RPBE predicts that the (1 0 0) surface plane of TiNiSi₂ [Pmn2₁] (9.5 Å film) (remark: doubtful: it includes the strain energy of another functional's geometry) has a surface energy γ of 1.09 J/m^2.